## an extra Ru atom in amorphous TeO2, charge +1, mean over cells' lowest sites
r2SCAN meta-GGA results
remark: a learned potential made the glass
Bader charge of Ru: 1.27 e
net spin magnetization: 1 μ_B